compound  symmetry  system  method  remark  result
Fe13Pt3  Amm2  -  r²SCAN  -  heat of formation -0.14 eV per atom
monoclinic Sn<sub>2</sub>Zn<sub>2</sub>Sb<sub>3</sub>N  C2, no. 5  -  r²SCAN  -  mass per unit volume 6.03 g/cc; E<sub>hull</sub> (compound itself excluded from the hull) 134 meV per atom; atomization energy per atom 2.71 eV per atom; N(E<sub>F</sub>) 0.02 per eV per atom
orthorhombic Ga<sub>2</sub>Cu<sub>3</sub>Sr  Cmcm, no. 63  -  r²SCAN  -  volume per atom 17.6 Å³ per atom
NiAs-type iron monoantimonide  -  -  PBEsol+DMFT at 600 K with a fixed double counting  -  magnetic-ion share of the DMFT DOS at the gap edge where that share is smaller (0 if gapless or if a wide band sets the gap) 0.00 %
orthorhombic Al<sub>3</sub>FeTc<sub>2</sub>(103) surface  Pmmm, no. 47  -  r²SCAN  -  surface formation energy 1.88 J m⁻²
tetragonal AlCd<sub>2</sub>AgSe<sub>4</sub>  I-42m, no. 121  -  r²SCAN  -  volume per atom 26.7 Å³ per atom
TaFeB3  Cmcm  (111) surface  r²SCAN  -  surface formation energy 2.32 J m⁻²
tetragonal ZnCdGe<sub>2</sub>As<sub>4</sub>  I-4, no. 82  -  HSE06  -  heat of formation -0.17 eV per atom
orthorhombic PbCaBa(100) surface  Pnma, no. 62  -  r²SCAN  -  surface formation energy 0.55 J m⁻²
hexagonal Mo<sub>3</sub>RbSe<sub>3</sub>  P6<sub>3</sub>/m, no. 176  -  r²SCAN  -  shear modulus μ 19 GPa; elastic modulus 48 GPa
monoclinic ScY<sub>7</sub>O<sub>12</sub>  C2/c, no. 15  -  r²SCAN  -  mass per unit volume 4.91 g/cc; E<sub>hull</sub> (compound itself excluded from the hull) 14 meV per atom; atomization energy per atom 7.21 eV per atom
hexagonal AlPtTi  P6<sub>3</sub>/mmc, no. 194  -  r²SCAN  -  heat of formation -0.98 eV per atom
half-Heusler SnInLi  -  -  r²SCAN  -  relative total energy ΔE of the ZrBeSi-type polymorph 92 meV per atom
orthorhombic Zn<sub>11</sub>Zr<sub>3</sub>(100) surface  Immm, no. 71  -  r²SCAN  -  surface formation energy 1.57 J m⁻²
monoclinic VTi<sub>2</sub>O<sub>5</sub>  Cm, no. 8  -  r2SCAN+U  -  maximum atomic magnetic moment μ<sub>max</sub> 1.73 Bohr magnetons; magnetization 0.25 T
MnGa6  P21/m  -  PBEsol+DMFT at 600 K with a fixed double counting  -  magnetic-ion share of the DMFT DOS at the gap edge where that share is smaller (0 if gapless or if a wide band sets the gap) 0.00 %; average long-lived magnetic moment of the Mn atoms from DMFT 1.78 Bohr magnetons
tetragonal Ba<sub>6</sub>Rb<sub>2</sub>Sb<sub>5</sub>HO  I4/mcm, no. 140  -  r²SCAN  -  volume per atom 37.2 Å³ per atom
orthorhombic NaKSe<sub>3</sub>  Cmc2<sub>1</sub>, no. 36  start: r²SCAN  G0W0@r2SCAN  -  smallest direct quasiparticle gap from G0W0 on top of r2SCAN 2.07 eV; smallest vertical gap minus band gap by single-shot GW on r2SCAN orbitals 0.08 eV
orthorhombic LiSi<sub>2</sub>P<sub>3</sub>  Cmc2<sub>1</sub>, no. 36  -  LAK  -  calculated smallest valence-to-conduction band separation at the same k-point 2.18 eV
cristobalite-like germanium(IV) selenide  I-42d, no. 122  -  r2SCAN+rVV10  -  net spin moment 0.00 Bohr magnetons per atom
tetragonal Co<sub>3</sub>Ti<sub>2</sub>Sc  P4/mmm, no. 123  -  r²SCAN  -  heat of formation -0.39 eV per atom
monoclinic RhMn<sub>3</sub>As<sub>4</sub>  Pm, no. 6  -  r²SCAN  -  mass per unit volume 7.50 g/cc; atomization energy per atom 3.69 eV per atom
CuPdS2  Pmna  -  r²SCAN  -  shear modulus μ 15 GPa; elastic modulus 43 GPa
tetragonal CdCsAs  P4/nmm, no. 129  -  r2SCAN+rVV10  -  net spin moment 0.00 Bohr magnetons per atom
orthorhombic Mg<sub>5</sub>Pr<sub>4</sub>Ge<sub>6</sub>(130) surface  Cmc2<sub>1</sub>, no. 36  -  r²SCAN  -  surface formation energy 0.97 J m⁻²
hexagonal AlScCO  P6<sub>3</sub>mc, no. 186  -  derived from r2SCAN and from AFQMC on cohesion (with the RPA's size correction)  -  cohesive energy density from auxiliary-field quantum Monte Carlo 0.550 eV/Å³
orthorhombic dicesium disulfide(010) surface  Immm, no. 71  -  r²SCAN  -  surface formation energy 0.15 J m⁻²
SrPd3Si  P4/nmm  -  r²SCAN  -  calculated energy band gap 0.00 eV
tetragonal GaInMgSe<sub>4</sub>  I-4, no. 82  -  AFQMC on cohesion (with the RPA's size correction)  -  AFQMC atomization energy per atom 3.44 eV per atom; proportion of the cohesion energy arising from correlation effects 39.3 %
monoclinic Sr<sub>3</sub>Li<sub>4</sub>Si<sub>2</sub>N<sub>6</sub>  C2/m, no. 12  -  AFQMC on cohesion (against r2SCAN)  -  auxiliary-field quantum Monte Carlo correction to the cohesive energy 0.02 eV per atom
hexagonal Mo<sub>15</sub>S<sub>19</sub>  P6<sub>3</sub>/m, no. 176  -  r²SCAN  the magnetic order is undecided  maximum atomic magnetic moment μ<sub>max</sub> 0.07 Bohr magnetons; magnetization 0.01 T; magnitude of the spin polarisation P at the Fermi energy 17 %; energy gain of the FM state over the most stable alternative spin configuration 1 meV per magnetic atom
orthorhombic CuYBaS<sub>3</sub>  Cmcm, no. 63  -  r²SCAN  -  shear modulus μ 31 GPa; elastic modulus 79 GPa